First-principles data

According to PET-MAD-S 1.6 (machine-learned potential), a phosphorus-for-tellurium substitution (P_Te) (next to 3 K, 1 Sc and 2 Y) in K2YScTe4 (P2/m) (1/16 substitution) has a substitution energy of 1.44 eV.